orthorhombic Eu$_{6}$Si$_{5}$C$_{2}$ [Pmmn]
functional: PBE+U
energy of formation: -0.24 eV/atom

rhombohedral AlAu [R-3m]
functional: DFT (LDA)
volume: 16.2 Å³/atom

monoclinic SeS (selenium monosulfide) [C2], C2 configuration, 100% heteroatomic pairs
functional: PBE+D3(BJ)
remark: doubtful
calculated band gap: 0.99 eV

orthorhombic VNb$_{3}$O$_{8}$ [Cmmm]
functional: DFT-r2SCAN
remark: not the ground state; doubtful: differences from other cells or methods may come from unequal k-meshes, smearings or other settings
largest spin moment on one atom: 1.775 μB